Calculated properties

## amorphous HfO2 with 6.7 F per nm², surface O atom (bonded to 3 Hf, and to B of the adsorbate; 2.7 Å below the adsorbate-free surface's top heavy atom) beside intact adsorbed BF3, coverage 0.84 per nm²
r2SCAN ΔSCF on r2SCAN+rVV10 geometries results
remark: its lab check passed, but had no case like this; one small patch, and a learned potential made the glass; the surface is metastable, as it has a lower form
binding energy Eb of the oxygen 1s level with respect to the vacuum level of the surface without adsorbates (calibrated to one measured line): 537.23 eV
EB(O 1s) − EB(substrate O 1s): 1.60 eV
initial-state contribution to the O 1s core-level shift relative to the substrate peak: 0.84 eV
O 1s final-state shift vs. the substrate line: 0.76 eV

## ordered Ga0.25Al0.75P (P-43m), antimony substituting for aluminum (SbAl), an ordered alloy, in the growth that favours it most, with chemical potentials relative to the elements of 0 eV for Sb and -1.49 eV for Al
r2SCAN with HSE06 band edges results
remark: not checked against measurements
energy of formation for net charge +2 with the electron chemical potential at the VBM: -0.71 eV
energy of formation for net charge +1 with the electron chemical potential at the VBM: 0.48 eV
energy of formation for net charge 0 with the electron chemical potential at the VBM: 2.17 eV
energy of formation for net charge -1 with the electron chemical potential at the VBM: 4.60 eV
energy of formation for net charge -2 with the electron chemical potential at the VBM: 7.21 eV
midgap formation energy: 1.59 eV

## cubic yttrium oxide, antimony substituting for yttrium (SbY), on the Y site with 6 O neighbours at a mean 2.28 Å, net spin 0 μB at charge 0 and 1 μB at charge -1, in a metastable form at charge 0
HISS results
remark: one charge is never the lowest (negative U); one vibration describes it poorly; from an extrapolated curve; such values missed their lab check
Huang–Rhys factor in charge state -1, starting from the geometry of charge state 0: 98

## ordered Hf0.5Zr0.5O2 (Pc), strontium substituting for hafnium (SrHf), net spin 1 μB at charge +1 and 0 μB at charge 0
DD-r2SCAN results
remark: the same atoms are lower as another defect; the host also self-traps holes; from an extrapolated curve; such barriers missed their lab check, and real ones can be far lower
classical hole-capture energy barrier from the crossing of the configuration-coordinate curves, initial charge 0: 0.01 eV
activation barrier for capture of a hole at charge 0, Marcus model: 0.02 eV

## tungsten thermal ALD on W(110), precursor WBr5, second reactant O2, third reactant H2, doses: 10 Pa for 2 s then 100 Pa for 10 s then 100 Pa for 10 s, with 5 s purges
a mean-field microkinetic model on rev-vdW-DF2 (worse than guessing on published processes) results
remark: this model missed its lab check; saturation is unsure, as dense layers rebuild the surface; no growth of W, with solid W17O47 favoured; that may be false, as this functional puts deposition too far uphill
net growth per cycle (GPC) of W at 100 °C: 0.00 atoms/nm²
net growth per cycle (GPC) of W at 200 °C: 0.00 atoms/nm²
net growth per cycle (GPC) of W at 300 °C: 0.00 atoms/nm²
net growth per cycle (GPC) of W at 400 °C: 0.00 atoms/nm²

## gaseous TeCl(SMe), name: chloro(methanethiolato)tellurium
binary-encounter-Bethe (BEB) theory on Hartree-Fock orbitals with an ωB97M-V threshold results
remark: this method missed its lab check
maximum total ionisation cross section by electron impact: 14.5 Å²

## Ru(0001) slab with H adatoms in threefold fcc sites at full monolayer coverage, surface Ru atom (bonded to 3 H and 9 Ru, and to Si of the adsorbate; 0.3 Å above the adsorbate-free surface's top heavy atom; one of 2 alike) beside reacted SiH2(NHtBu)2 (turned into C8H23N2Si (with H from the slab, on Ru)), coverage 0.63 per nm²
r2SCAN+rVV10 results
remark: other products may be lower
shortest Ru–H bond length: 1.66 angstrom
longest Ru-H bond distance: 1.85 angstrom
minimum Ru–Ru bond length: 2.70 angstrom
longest Ru–Ru bond: 2.88 angstrom
distance from surface Ru to the bonded Si atom of the adsorbate: 2.34 angstrom

## a-In-Ga-O (cation ratio In:Ga = 1:2), O atom (bonded to 2 In and 1 Ga; 3.03 Å from the defect) at an O vacancy holding two H (charge 0; as two H on metals; the missing O was bonded to 2 In and 1 Ga; nearest metals Ga at 1.9 Å, Ga at 2.7 Å, In at 2.9 Å, Ga at 3.2 Å and In at 3.3 Å)
HSE06 on r2SCAN geometries results
remark: such values missed their lab check; a learned potential made the glass
¹⁷O quadrupole coupling constant (C_Q): 6.24 MHz

## gas-phase dissociation BMe3(SMe2)⁺ → BMe2(SMe2) + CH3⁺
ωB97M-V//ωB97X-D3(BJ) results
remark: not checked against measurements
dissociation energy (T = 0 K): 5.13 eV

## Mo3Si (trimolybdenum silicide) (Pm-3n), titanium substituting for silicon (TiSi)
PBEsol on r2SCAN geometries results
remark: not checked against measurements
dissolution energy of Ti with elemental bulk Ti and Si as reference states: 1.42 eV

## HfC (hafnium carbide) (Fm-3m), zirconium diffusing by the vacancy mechanism, on Hf's site, paired with a vacancy of Hf, rich limits set by the pure elements or spontaneous vacancies, ignoring other compounds
optB86b-vdW on r2SCAN geometries results
remark: the same calculation in r2SCAN missed its lab check; a lower path may be missing; diffusion in real samples may be far faster
Ea for diffusion, equilibrium cv, Hf-rich: 13.12 eV
Ea for diffusion, equilibrium cv, C-rich: 11.70 eV

## a-In-Ga-O (cation ratio In:Ga = 3:1), Ga atom (bonded to 5 O at 1.86 to 2.00 Å), defect-free, quenched sample 7
r2SCAN with semicore states results
remark: such values missed their lab check; a learned potential made the glass
NQCC C_Q for Ga-71: 21.4 MHz

## W–O bond cleavage in WO2(OH)-OWO2OH (a cluster model of WO3) by HF2⁻ in aqueous solution, 1 further explicit water, etchant at 1 mol/L, an alternative to the lowest path found, direct path with no adduct
ωB97M-V/C-PCM//B3LYP-D4 results
remark: this method missed its lab check; the metal has fewer neighbors than in many solids, so may react far more easily than its film; the metal may hold too few waters; with so few waters the barrier may be far off; ωB97M-V's barriers on metals are below measured ones; forms with a further bridge, which can be much lower, were left out
largest free energy barrier at 25 °C measured from the reactants or any preceding minimum: 5.2 kJ/mol

## zircon-type ZrSiO4, platinum interstitial (Pt_i)
HSE06 hybrid DFT results
remark: a lower state may be missing; a charge may not be stable; this method missed its lab check on levels
ZPL (e⁻ capture at q = +1): 3.44 eV
reorganisation energy λ for electron capture by a centre of charge +1: 1.60 eV
⟨ħω⟩ (e⁻ capture, initial q = +1): 62 meV
lower bound on the Huang–Rhys factor S for electron capture in charge state +1: 25.6
classical barrier for nonradiative electron capture in the +1 charge state: 0.53 eV
peak photon energy emitted if electron capture by the +1 charge state is radiative: 1.84 eV

## ordered Mg0.75Cd0.25Te (P-43m), palladium substituting for cadmium (PdCd), an ordered alloy
DD-RSH-CAM results
remark: spin-orbit coupling matters here, and is left out; less sure for a partly filled d or f shell
donor level (+/0) above Ev: 0.48 eV
donor level (+/0) below Ec: 2.87 eV
acceptor level (0/−) above Ev: 1.39 eV
acceptor level (0/−) below Ec: 1.97 eV
double acceptor level (−/2−) above Ev: 3.01 eV
double acceptor level (−/2−) below Ec: 0.35 eV

## silicon (100) (clean p(2×2) asymmetric-dimer starting surface, HBr uptake 5.1 nm⁻²), recoil ejection of SiHBr from the surface, kick along the outward normal to the group SiHBr as a whole, which has 2 Si-Si bonds to the surface and whose Si lies 2.12 Å below the highest atom, 1.18 nm² cell at 0 K
r2SCAN meta-GGA results
average Si-Si bond length to the surface before the kick: 2.34 angstrom
length of the group's internal Si-H bond before the kick: 1.49 angstrom
length of the group's internal Si-Br bond before the kick: 2.23 angstrom
total Bader charge of the group before recoil: -0.03 e

## rutile-phase TiO2 containing 1 Dy and 1 Ta in place of Ti atoms per 16 formula units, lowest arrangement found, stress-free, space group Cm, the ideal rutile cell's axes a ≤ b
r2SCAN+rVV10 results
remark: not checked against measurements; the rutile cell can't hold a distortion that may lower it; functionals disagree on how polar it is; undoped rutile TiO2 comes out much too soft; includes local shifts around the defects
site-averaged Ti polar displacement δa: 0.001 angstrom
polar displacement parallel to b averaged over titanium sites: 0.001 angstrom
mean polar off-centring of titanium along the c axis: 0.043 angstrom

## Al(111) (clean surface), surface Al atom (bonded to 6 Al, and to O of the adsorbate; 0.3 Å above the adsorbate-free surface's top heavy atom) beside the adsorbed product of the step Cu(acac)2 → Cu(acac)* + acac*, coverage 0.91 per nm²
r2SCAN ΔSCF on r2SCAN+rVV10 geometries results
remark: its lab check passed, but had no case like this; the product may have lower forms
Al 2p3/2 binding energy (referenced to the Fermi level, calibrated to one measured line): 73.25 eV
EB(Al 2p3/2) − EB(substrate Al 2p3/2): 0.60 eV
initial-state contribution to the Al 2p3/2 core-level shift relative to the substrate peak: 0.50 eV
Al 2p3/2 final-state shift vs. the substrate line: 0.10 eV

## formation of AlI2* and I* from AlI3* on the Al/Ir-terminated IrAl(110) slab with Al preadsorbed at an areal density of 3.9 nm⁻², 1.02 nm² cell
harmonic transition-state theory on RPBE//rev-vdW-DF2 results
remark: may be too fast, as any rise to the separated fragments isn't counted
log10 of the probability of reaction per surface impingement from the gas at 300 °C: 0.0

## outward diffusion of C at the Ni/Si-terminated NiSi(010) surface, axes b < a < c, 1.7 C atoms/nm², from its most stable site up to 2.15 Å deep to that on the surface
BEEF-vdW + harmonic transition-state theory on rescaled rev-vdW-DF2 geometries and vibrations results
remark: not checked against measurements; a host atom moved far off its site; the saddle leads to a state with a displaced host atom
log₁₀ rate constant (s⁻¹) at 200 °C: 5.5
log₁₀ rate constant (s⁻¹) at 300 °C: 6.8
log₁₀ rate constant (s⁻¹) at 400 °C: 7.7

## AlMe2(OiPr) adsorbed on bare Cu2O(111), coverage 0.81 per nm², intact
ωB97M-V//r2SCAN+rVV10 results
remark: not checked against measurements; counts from the monomer, though the vapour can be largely dimers; at best metastable, as a reacted form is lower in r2SCAN+rVV10
E_slab+ads − E_slab − E_ads,free: -3.32 eV

## reaction AlH3(N(CH3)3)* → AlH2(N(CH3)3)* + H* on Al-terminated θ-CuAl2(001) precovered with 2.2 hfac per nm², 1.83 nm² cell, hfac: hexafluoroacetylacetonate
harmonic transition-state theory on r2SCAN+rVV10//rev-vdW-DF2 results
remark: the same calculation in rev-vdW-DF2 missed its lab check on clean surfaces' barriers; the surface itself rearranges; the layer rearranges into a lower form than its reference; the layer has a lower arrangement that the search missed; counts from the reactant's rearranged layer; the top may be too high, as its layer is in a higher form than the reactant's; the search may have missed a lower arrangement of the layer; may be too fast, as any rise to the separated fragments isn't counted
base-10 logarithm of the forward reaction rate constant in s⁻¹ at 200 °C: 8.3
base-10 logarithm of the forward reaction rate constant in s⁻¹ at 300 °C: 9.3
base-10 logarithm of the forward reaction rate constant in s⁻¹ at 400 °C: 10.1

## InP (F-43m), recoiling P atom, bonded to 4 In, 144-atom cell at 0 K, kicked about 3° off [111], 68° from pointing at a bonded neighbour, on a line that passes 2.2 Å from the In atom 4.4 Å ahead, one trajectory after a recoil of 9.09 eV
HSE06 on r2SCAN geometries results
remark: not checked against measurements
excess potential energy ΔE_pot over the pristine lattice at the trajectory's highest-energy snapshot: 8.54 eV

## O interstitial in amorphous In2O3, mean over sites, Fermi level at the conduction band minimum, against ½O2
DD-PBE0 results
remark: a learned potential made the glass; not checked against measurements, and a related check on crystals missed
E_f (q = -2): -0.86 eV

## ordered GeSe0.25S0.75 (P-1), bromine substituting for sulfur (BrS), an ordered alloy, on the 2i site with 3 Ge neighbours at a mean 2.44 Å
r2SCAN+rVV10 with HSE06 band edges results
remark: this method missed its lab check
q_max (stable charge states): 1 e
q_min (lowest stable charge state): -1 e

## H-transfer step from adsorbed (CH3)3CNH2 to the Co(0001) surface, (CH3)3CNH2* → CH3C(CH2)(CH3)NH2* + H*
rev-vdW-DF2 results
remark: this method missed its lab check
activation energy (Ea) relative to the adsorbed reactant state: 0.83 eV
saddle-point energy with respect to the gaseous reactant: -0.30 eV

## Si DB (back-bond neighbors: 1 Ge, 1 O, 1 Si) near the SiO2/strained Si0.5Ge0.5(001) interface (in-plane lattice constant of Si), 0.7 Å into the Si0.5Ge0.5 from interface 2, total charge -1, reaction: Si-H + H in a bond of the channel → bare Si + H2
HISS results
remark: one path at one site in one model; the bonds that change differ from those named; the products have a lower arrangement; the same calculation in HSE06 missed its lab check
energy of the final state relative to the neutral dangling bond alone, H2 in the gas and an electron at the conduction edge of Si0.5Ge0.5: 0.74 eV

## Si atom occupying an Ru site in amorphous Ru80P20, mean over sites
PBEsol on r2SCAN geometries results
remark: not checked against measurements; a learned potential made the glass; sites were chosen for an easy hop of the host's atom
solute–vacancy binding energy for an adjacent Ru vacancy (positive = attraction): 0.18 eV
activation barrier for a jump into an adjacent vacant Ru site: 0.61 eV

## hydroxylated wurtzite ZnO(0001), with 5.6 bridging OH per nm², N atom (in C4H12InN2; bonded to 2 C and In, and to Zn of the surface) of the adsorbed product of the step O-H* + In(NMe2)3 → O-In(NMe2)2* + HNMe2, coverage 0.92 per nm²
r2SCAN+rVV10 results
remark: the slab has an unscreened polarization field; the product may have lower forms
bond distance R(N–C): 1.46 angstrom
bond distance R(N–In): 2.26 angstrom
r(N_ads–Zn_surf): 2.01 angstrom
height above the topmost non-hydrogen atom of the adsorbate-free surface: 0.9 angstrom

## a-Ga-Zn-O (cation ratio Ga:Zn = 5:1), O atom (neighbours Ga at 1.89 Å (which has 4 O), Ga at 1.93 Å (4 O), Ga at 2.07 Å (4 O); 3.15 Å from the defect) at an O vacancy (charge +2; the missing O was bonded to 2 Ga and 2 Zn; nearest metals Ga at 2.2 Å, Ga at 2.4 Å, Zn at 2.5 Å, Zn at 2.8 Å and Ga at 3.4 Å), 1 eV broadening, energy scale calibrated to ZnO's measured peak
LAK with a full core hole on r2SCAN geometries results
remark: such values missed their lab check; a learned potential made the glass
photon energy at which the O K-edge absorption cross section first reaches 0.25 Mb: 532.27 eV
E_centroid (O K-edge XAS, 528–548 eV): 538.19 eV
O K-edge XAS peak position (1st of 3 peaks): 533.2 eV
O K-edge absorption peak energy (2nd of 3 peaks): 534.8 eV
O K-edge XAS peak energy E_peak (3rd of 3): 538.1 eV

## calcium-doped tetragonal ZrO2 (space group P42/nmc) with Ca on 6.25% of its cation sites and compensating vacancies on 3.12% of its O sites, clamped to the polar phase's (001) plane at -2% biaxial strain, in its own lowest orientation, one quasi-random Zr30Ca2O62 cell
r2SCAN meta-GGA results
remark: the same calculation in r2SCAN+rVV10 missed its lab check; the monoclinic phase is strongly distorted
energy relative to the monoclinic film: -15.9 meV per formula unit

## [Cu(C9H6NO)(H2O)4]+ in water, octahedral, doublet, ligand bound by 1 phenolic O and 1 ring N; ligand, in any protonation state: 8-hydroxyquinolinate
B3LYP-D4/C-PCM with no outer waters results
highest normal-mode frequency (harmonic): 3846 cm-1